First-principles data

Mo(110) surface with a 1/2 ML (2×1) oxygen overlayer in threefold sites, N atom (in C9H24N3Zr; bonded to 2 C and Zr; one of 2 alike) of reacted Zr(NEtMe)4 (split into C9H24N3Zr (on Mo and O) and C3H8N (on Mo)), coverage 0.55 per nm²
functional: RPBE ΔSCF on r2SCAN+rVV10 geometries
remark: its lab check passed, but had no case like this; other products may be lower
binding energy of the N 1s photoemission line (zero at the Fermi level, calibrated using one measured line): 397.61 eV

amorphous In-Ga-Zn oxide (In:Ga:Zn = 1:4:1), Zn atom (bonded to 4 O; 3.64 Å from the defect) at an O vacancy holding one H (charge +1; as H on metal; the missing O was bonded to 1 In, 1 Ga and 1 Zn; nearest metals Ga at 2.1 Å, Zn at 2.1 Å, In at 2.7 Å, Ga at 2.7 Å and Zn at 3.1 Å)
functional: HSE06 on r2SCAN geometries
remark: such values missed their lab check; a learned potential made the glass
⁶⁷Zn NQCC (C_Q): 22.2 MHz

Nb substituting for Ru in amorphous Ru₅₀Zr₅₀, mean over sites
functional: RPBE on r2SCAN geometries
remark: not checked against measurements; a learned potential made the glass; some hops differ from the host atom's; sites were chosen for an easy hop of the host's atom
solute–vacancy binding energy for an adjacent Ru vacancy (positive = attraction): -0.31 eV

InN (0001) face covered with adsorbed hydrogen, reaction In(CH3)3(g) + H* → In(CH3)2* + CH4(g) (exchange with a surface group; the molecule's C atom bonds to the surface group's H atom, and the rest of the molecule stays on the surface) at a surface In atom, H on three top atoms in four, 1.30 nm² cell
functional: rev-vdW-DF2//r2SCAN+rVV10
remark: not checked against measurements; a carrier lies partly on the slab's underside; other bonds change too
E_act, measured from the start of the reaction coordinate: 1.41 eV
ETS relative to separated reactants: 0.07 eV

clean Ir(111), surface Ir atom (bonded to 9 Ir, and to W of the adsorbate; 0.1 Å above the adsorbate-free surface's top heavy atom) beside the adsorbed product of the step WCl5 → WCl4* + Cl*, coverage 0.98 per nm²
functional: r2SCAN ΔSCF on r2SCAN+rVV10 geometries
remark: its lab check passed, but had no case like this; the product may have lower forms
binding energy of the Ir 4f7/2 photoemission line (zero at the Fermi level, calibrated using one measured line): 60.77 eV
Ir 4f7/2 binding energy shift relative to the substrate peak: -0.04 eV
Ir 4f7/2 BE shift from the substrate line (initial-state part only): -0.23 eV
Ir 4f7/2 final-state shift vs. the substrate line: 0.19 eV

CH₃CH₂I* → CH₃CHI* + H* on Rh(111) with 2.5 Me-amd per nm², 1.57 nm² cell, Me-amd: N,N'-dimethylacetamidinate
functional: optB88-vdW//rev-vdW-DF2
remark: the same calculation in rev-vdW-DF2 missed its lab check on clean surfaces' barriers; the barrier may be too high, as the path starts above the reactants' lowest state
activation energy from the adsorbed reactant: 1.24 eV
reverse barrier referenced to the products adsorbed separately: 0.58 eV

transition state for diffusion of F into the ferromagnetic Co(0001) surface, 2.1 F atoms/nm², between its most stable site on the surface and that up to 2.15 Å deep
functional: rev-vdW-DF2
remark: the saddle leads back to the surface on both sides, so it isn't this hop's and may be wrong
slab magnetic moment change: 0.5 μ_B

gas-phase formation of HfBrF₃ and BBr₂F from HfF₄ and BBr₃ via ligand exchange
functional: ωB97M-V//ωB97X-D3(BJ)
Eckart tunnelling factor κ at 100 °C for the highest TS: 1
Eckart tunnelling factor κ at 200 °C for the highest TS: 1
Eckart tunnelling factor κ at 300 °C for the highest TS: 1
Eckart tunnelling factor κ at 400 °C for the highest TS: 1

amorphous Si2N2O with 1.7 NH2, 3.4 OH and 3.4 NH per nm², etch step (*N)(*O)2SiF + H2O(g) → (*N)(*O)SiF(OH) + *OH (H2O breaking the Si-O back bond), at the Si that starts bonded to F at 1.59, O at 1.62, O at 1.62 and N at 1.70 Å, whose 1.62 Å bond breaks, 1.18 nm² cell
functional: r2SCAN+rVV10
remark: its edge-sharing tetrahedra may be unusually reactive; one patch of a glass that a learned potential made; one site of one small amorphous model; the surface is metastable, as it has a lower form
bond length d_Si–O in the product for the bond formed in the reaction: 1.62 Å
bond length d_O–H in the product for the bond formed in the reaction: 0.97 Å

cubic AlP in F-43m, in tension along [100], other stresses relaxed
functional: GGA-PBEsol
remark: the same calculation in r2SCAN missed its lab check; in r2SCAN an instability sets in before the peak
tensile σ_ideal (first true-stress peak): 29.9 GPa

amorphous oxide with a metal composition of In:Ga:Zn = 3:1:1, O atom (of a hydroxyl; neighbours Ga at 1.92 Å (which has 6 O), Zn at 2.03 Å (5 O), In at 2.59 Å (6 O); H at 0.984 Å; 0.98 Å from the defect) at interstitial H (charge +1; as a hydroxyl; nearest metals Ga at 2.4 Å, Zn at 2.4 Å, Zn at 2.7 Å, In at 3.0 Å and In at 3.2 Å), 1 eV broadening, energy scale calibrated to ZnO's measured peak
functional: r2SCAN with half a core hole
remark: not checked against measurements; a learned potential made the glass
O K-edge absorption cross section at the 1st of 2 peaks: 1.01 Mb
cross section at the 2nd of 2 maxima in the O K-edge NEXAFS: 1.21 Mb

corundum (Al₂O₃), carbon–copper defect pair (C(O)–Cuᵢ), charge +1, spin 1, about C1 symmetry, nucleus: Cu with 1 C at 1.89 Å, 5 O at 1.98 to 2.11 Å and 2 Al at 2.21 to 2.27 Å, part of the defect, 1.89 Å from the atom with the most spin
functional: r2SCAN on HSE06 geometries
spin density integrated over the atom's Voronoi cell: 0.503 electrons

Pt diffusion along the symmetric tilt grain boundary of hcp Ru with boundary plane (11-21) and tilt axis [1-100]
functional: RPBE
remark: the same calculation in r2SCAN missed its lab check
activation energy for migration of the Pt–vacancy pair on Ru sites along [1-100]: 1.43 eV
activation energy for migration of the Pt–vacancy pair on Ru sites along [11-2-6]: 1.43 eV

hydroxylated wurtzite ZnO(0001) with a bridging OH density of 5.6 × 10¹⁴ cm⁻², surface O atom (bonded to 2 H and Zn; donating an H bond to O; 0.6 Å above the adsorbate-free surface's top heavy atom) beside intact adsorbed acetylacetone (enol), coverage 0.92 per nm²
functional: r2SCAN+rVV10
remark: the slab has an unscreened polarization field; at best metastable, as a reacted form is lower; a bond of the surface opens
minimum O–H bond length: 0.96 Å
longest O-H bond distance: 1.03 Å
O–Zn bond length: 2.09 Å
H-to-acceptor separation in the H bond donated to oxygen: 1.53 Å

amorphous Ga-Zn-O with Ga:Zn = 5:1, Zn atom (bonded to 4 O; 3.65 Å from the defect) at an O vacancy holding one H (charge +1; as H on metal; the missing O was bonded to 3 Ga; nearest metals Ga at 1.8 Å, Ga at 2.3 Å, Ga at 3.1 Å, Zn at 3.1 Å and Ga at 3.5 Å)
functional: LAK on r2SCAN geometries
remark: such values missed their lab check; a learned potential made the glass
⁶⁷Zn NQCC (C_Q): 30.6 MHz

α-cristobalite SiO2(101) with 4.9 single silanols per nm², band of the bend of OH bonded to Zr (mixed with the torsion of OH bonded to Si; one mode per cell) at the reacting site after the step Zr-O-H* + HfCl4 → Zr-O-HfCl3* + HCl (earlier: ZrCl4 binds at O-H and loses Cl as HCl, then H2O replaces the grafted group's Cl with OH, releasing HCl (three times)), 1.6 nm² cell
functional: r2SCAN+rVV10
remark: the product may have lower forms
relative contribution of the named vibration to the band: 59 %